With HSE06, we obtain for RhGeO4 in Cmmm (remark: without LO-TO splitting) a highest Γ-point phonon frequency of 839 cm^-1. With optB86b-vdW, we obtain for rock salt ScS (uniaxial strain ∥ [001]: -2.25%, transverse dimensions constant) (remark: without LO-TO splitting) a highest Γ-point phonon frequency of 368 cm^-1. With SevenNet-0 (machine-learned potential), we obtain for CsRbLa2O4 in P-6m2 (remark: without LO-TO splitting) a highest Γ-point phonon frequency of 381 cm^-1. Calculations on Ta4GaC2P in P-6m2 with HSE06 (remark: without LO-TO splitting) yield a highest Γ-point phonon frequency of 672 cm^-1. With PBEsol, we obtain for InGaB2N4 in I-42m (remark: without LO-TO splitting) a highest Γ-point phonon frequency of 896 cm^-1. With PET-OMat-S (machine-learned potential), we obtain for CdPtSn2O6 in Cmmm (at 1.5 gigapascals) (remark: without LO-TO splitting) a highest Γ-point phonon frequency of 686 cm^-1. Calculations on ScHfIr2 in P4/mmm with SevenNet-l3i5 (machine-learned potential) (remark: without LO-TO splitting) yield a highest Γ-point phonon frequency of 226 cm^-1. With MACE-MPA-0 (machine-learned potential), we obtain for MoRh2 in Immm (remark: without LO-TO splitting) a highest Γ-point phonon frequency of 166 cm^-1.